First-principles data

HSE06@PBE predicts that the (0 0 1) facet of rock-salt potassium iodide (thickness t = 14.4 Å) has a VBM depth below vacuum of 6.42 eV. Experimentally, KI (Fm-3m) has an ionisation energy of 7.19 eV (photoelectric threshold).
DFT-PBE gives the point defect Zn_Li in Li2PNO6 in R32 (substituted fraction x = 1/8) a lattice constant a of 4.923 Å, a lattice parameter c of 15.63 Å, an average distance from the impurity site to the 6 nearest atoms of 2.161 Å and a lattice volume change on a per-atom basis of -0.748 %.